r²SCAN run on LaYGa6 (P4/mmm) finished: R(450 nm) = 73 %, R(550 nm) = 73 %, R(633 nm) = 72 %, R(650 nm) = 72 %
r²SCAN run on cubic MgTiCo2 (Fm-3m, No. 225) finished: R(450 nm) = 55 %, R(550 nm) = 52 %, R(633 nm) = 51 %, R(650 nm) = 52 %
r²SCAN run on tetragonal ScMgPd2 (P4/mmm, No. 123) finished: R(450 nm) = 37 %, R(550 nm) = 54 %, R(633 nm) = 57 %, R(650 nm) = 58 %
r²SCAN run on MgZrAu2Ga2 (P-6m2) finished: R(450 nm) = 49 %, R(550 nm) = 44 %, R(633 nm) = 49 %, R(650 nm) = 50 %